- cubic magnesium monoxide (space group Fm-3m), Ga<sub>Mg</sub>–V<sub>Mg</sub>, charge 0, spin 1/2, about Cs symmetry, nucleus: Mg with 6 O at 2.01 to 2.23 Å, 2.23 Å from the atom with the most spin: DD-PBE0 on HSE06 geometries (remark: HSE06, which gave the structure, may spread the hole too far; the isotropic part lacks core polarization) ²⁵Mg Fermi contact term a<sub>iso</sub> 5.04 MHz, anisotropic ²⁵Mg hyperfine coupling constant b (A∥ = a + 2b) -0.94 MHz